DFT results

PBEsol+D3(BJ) gives Ga₂Al₃SbP₄ (space group Cm) (remark: doubtful: it includes the strain energy of another functional's geometry) an enthalpy of mixing ΔH_mix from the Cm end members Ga₂Al₃Sb₅ and Ga₂Al₃P₅ of 15.09 meV per atom.